Computed values

Nb diffusion along the Σ5 (310)[001] symmetric tilt grain boundary in fcc Rh by r2SCAN meta-GGA (remark: this method missed its lab check) → [1-30] diffusion activation energy, migration plus any defect formation 1.76 eV
B diffusing along the (11-24)[1-100] STGB of hcp Ru by DFT (PBEsol) (remark: the same calculation in r2SCAN missed its lab check) → [1-100] diffusion activation energy, migration plus any defect formation 2.75 eV, [22-4-3] diffusion activation energy, migration plus any defect formation 2.21 eV, activation energy in the easiest direction minus the bulk value 0.40 eV, activation enthalpy of s·δ·D_gb relative to volume diffusion, lowest-energy direction -2.12 eV
hydrogen interfacial diffusion at the coincidence-lattice interface of Mo(110) against N-terminated TiN(111), 14:13 coincidence cell, rotation angle 0.8°, TiN strained by 0.2% and -2.7% by DFT (PBEsol) (remark: the same calculation in r2SCAN missed its lab check; an idealized interface) → [-111] diffusion activation energy, migration plus any defect formation 0.76 eV, [1-12] diffusion activation energy, migration plus any defect formation 0.76 eV, activation energy in the easiest direction minus the bulk value 0.59 eV, activation enthalpy of s·δ·D_gb relative to volume diffusion, lowest-energy direction -0.19 eV
Sb diffusion along the Σ11 (113)[1-10] symmetric tilt grain boundary in fcc Ir by DFT (PBEsol) (remark: the same calculation in r2SCAN missed its lab check) → [1-10] diffusion activation energy, migration plus any defect formation 2.71 eV, [33-2] diffusion activation energy, migration plus any defect formation 3.93 eV, activation energy in the easiest direction minus the bulk value -1.38 eV, activation enthalpy of s·δ·D_gb relative to volume diffusion, lowest-energy direction -2.03 eV
lateral B transport along the coincidence interface of the (111) face of Rh with the Si-terminated (111) face of 3C-SiC, 4:3 coincidence cell, rotation angle 30°, SiC strained by 0.7% and 0.7% by RPBE (remark: the same calculation in r2SCAN missed its lab check; an idealized interface) → [-101] diffusion activation energy, migration plus any defect formation 1.48 eV, [1-21] diffusion activation energy, migration plus any defect formation 1.48 eV, activation energy in the easiest direction minus the bulk value -0.56 eV, activation enthalpy of s·δ·D_gb relative to volume diffusion, lowest-energy direction -0.85 eV
oxygen diffusing along a symmetric Σ3 (112)[1-10] tilt grain boundary in BCC tantalum by RPBE (remark: the same calculation in r2SCAN missed its lab check) → [1-10] diffusion activation energy, migration plus any defect formation 1.29 eV, [11-1] diffusion activation energy, migration plus any defect formation 1.27 eV, activation energy in the easiest direction minus the bulk value 0.37 eV, activation enthalpy of s·δ·D_gb relative to volume diffusion, lowest-energy direction 0.07 eV
bulk diffusion of aluminum in bcc molybdenum by DFT (PBEsol) (remark: the same calculation in r2SCAN missed its lab check) → Q_d, including any defect formation 4.27 eV
diffusion of chromium in bulk copper by r2SCAN meta-GGA (remark: this method missed its lab check) → Q_d, including any defect formation 1.89 eV
oxygen interfacial diffusion at the coincidence-lattice interface of Ru(0001) against N-terminated TiN(111), 16:13 coincidence cell, rotation angle 13.9°, TiN strained by 0.3% and 0.3% by DFT (PBEsol) (remark: the same calculation in r2SCAN missed its lab check; an idealized interface; some host atoms leave their sites in the lowest form) → [2-1-10] diffusion activation energy, migration plus any defect formation 2.77 eV, [01-10] diffusion activation energy, migration plus any defect formation 2.77 eV, activation energy in the easiest direction minus the bulk value 1.74 eV, activation enthalpy of s·δ·D_gb relative to volume diffusion, lowest-energy direction -0.22 eV
magnesium diffusion along the CSL heterointerface of Cu(111) and Al-terminated α-phase Al2O3(0001), 13:4 coincidence cell, rotation angle 13.9°, Al2O3 strained by -4.2% and -4.2% by RPBE (remark: the same calculation in r2SCAN missed its lab check; an idealized interface; metastable, as the host can rebuild around the defect; the cell's two interfaces act on each other across the thin layer) → [-101] diffusion activation energy, migration plus any defect formation 1.46 eV, [1-21] diffusion activation energy, migration plus any defect formation 1.46 eV, activation energy in the easiest direction minus the bulk value -0.09 eV, activation enthalpy of s·δ·D_gb relative to volume diffusion, lowest-energy direction -2.17 eV
C diffusion along the coincidence interface of Ir(111) with two sheets of graphene, supercell with 13:16 surface unit cells, rotation angle 13.9°, in-plane strains in graphene of -0.5% and -0.5% by RPBE+D4 (remark: the same calculation in r2SCAN missed its lab check; an idealized interface) → [-101] diffusion activation energy, migration plus any defect formation 0.96 eV, [1-21] diffusion activation energy, migration plus any defect formation 0.96 eV, activation energy in the easiest direction minus the bulk value -0.82 eV, activation enthalpy of s·δ·D_gb relative to volume diffusion, lowest-energy direction -3.03 eV